Formula & Space group & Case & Method & Computed band gap [eV] \\
\hline
SrCdSnH2 & P3m1 & (11-20) surface, 11.9 Å film & RPBE & 0.46 \\